Calculated properties

Sb substitution for Si at the (103)[010] symmetric tilt GB in C11b-type WSi₂, one impurity atom per 1.00 nm² | GGA-PBEsol (remark: not checked against measurements) | Rice-Wang strengthening energy per solute atom (positive = strengthening, negative = embrittling), solute in its most stable site on either fracture surface: -2.29 eV
interstitial B at the Σ11 symmetric tilt grain boundary (113)[1-10] in NiSi₂ with the fluorite (CaF2) structure, one impurity atom per 0.72 nm² | RPBE (remark: not checked against measurements) | ΔW_sep per solute atom (Rice-Wang), as-cleaved solute site, negative for embrittlement: 0.73 eV
C-doped Σ11 (332)[1-10] symmetric tilt grain boundary in bcc Mo, one impurity atom per 0.93 nm² | GGA-PBEsol (remark: only its sign in r2SCAN was checked against measurements) | Rice-Wang strengthening energy per solute atom (positive = strengthening, negative = embrittling), solute in its most stable site on either fracture surface: 0.79 eV
interstitial N at the metastable form of the coincidence interface of Al3Sc(111) with N-terminated wurtzite AlN(000-1), solute coverage 1 atom per 1.16 nm², 4:13 coincidence cell, 13.9° rotation, AlN strained 3.2% and 3.2% | GGA-PBEsol (remark: the same calculation in r2SCAN missed its lab check; an idealized interface, with no sites tried inside the AlN; the clean interface may be only metastable; the fracture surfaces are metastable; the conductor would break within itself first) | Rice-Wang ΔW_sep per solute, solute retained on the cleaved Al₃Sc surface (< 0 embrittling): 0.26 eV
Mo segregated at the Σ3 (112)[1-10] symmetric tilt grain boundary in fcc Rh, one impurity atom per 0.71 nm² | GGA-PBEsol (remark: only its sign in r2SCAN was checked against measurements) | Rice-Wang strengthening energy per solute atom (positive = strengthening, negative = embrittling), solute in its most stable site on either fracture surface: -0.26 eV
In at the coincidence-site-lattice interface Cu(111)/bcc Ta(110), 1 solute per 0.78 nm², 14:10 surface unit cell match, twist angle 10.2°, Ta strain 3.1% and -2.7% | RPBE (remark: the same calculation in r2SCAN missed its lab check; an idealized interface, with no sites tried inside the Ta; the conductor would break within itself first) | Rice-Wang strengthening energy per solute atom (positive = strengthening, negative = embrittling), solute remaining on the Cu surface: -0.67 eV
S substituting for W at the coincidence interface of tetragonal WSi₂(110) with Ti-terminated TiN(111), solute coverage 1 atom per 0.71 nm², 4:9 coincidence cell, 0.2° rotation, TiN strained 1.2% and 0.4% | GGA-PBEsol (remark: the same calculation in r2SCAN missed its lab check; an idealized interface, with no sites tried inside the TiN; the conductor would break within itself first) | Rice-Wang ΔW_sep per solute, solute retained on the cleaved TiN surface (< 0 embrittling): -3.97 eV
C on the Si site at the coincidence interface between B20 CoSi(001) and N-terminated TiN(111), solute coverage 1 atom per 1.15 nm², 6:15 coincidence cell, 0° rotation, TiN strained 1.5% and -2.4% | GGA-PBEsol (remark: the same calculation in r2SCAN missed its lab check; an idealized interface, with no sites tried inside the TiN; the interface was relaxed in a higher electronic state) | Rice-Wang ΔW_sep per solute, solute retained on the cleaved CoSi surface (< 0 embrittling): 0.10 eV